At the r²SCAN level, B8BeLu2Ni [Amm2, no. 38] shows a volume per atom of 9.1 Å3/atom.